DFT results

At the PBEsol ΔSCF on r2SCAN geometries level, the V_O-V_In complex in InGaZnO4 (P2/m, #10) (Ga and Zn ordered in rows, charge -1, on the O site with 1 Zn at 1.98 Å and 3 In at 2.15 to 2.17 Å and the In site with 6 O at 2.15 to 2.21 Å, atom: In with 6 O at 2.06 to 2.32 Å, 3.2 Å from the defect) (remark: such values missed their lab check, which had only other elements) shows a ΔE_B(In 3d) relative to the same site in the perfect lattice of -0.76 eV and an In 3d core-level shift with respect to the site-averaged pristine bulk value of -0.78 eV.